Q: What does GGA-PBEsol give for a Zr substitutional (Zr_Si) in diamond cubic Si (neutral, Zr relaxed off the site) (remark: from a small supercell, whose images affect the defect strongly)?
A: The distance from Zr to Si (the 3 nearest Si among the neighbors of Zr and of its starting site) is 2.54 Å, the stretching force constant between Zr and Si (the 3 nearest Si among the neighbors of Zr and of its starting site) is 8.9 eV/Å², the distance from Zr to Si (the 4th nearest Si among the neighbors of Zr and of its starting site) is 2.88 Å, the stretching force constant between Zr and Si (the 4th nearest Si among the neighbors of Zr and of its starting site) is 2.7 eV/Å², the distance from Zr to Si (the 5th to 7th nearest Si among the neighbors of Zr and of its starting site) is 3.05 Å and the stretching force constant between Zr and Si (the 5th to 7th nearest Si among the neighbors of Zr and of its starting site) is 1.3 eV/Å².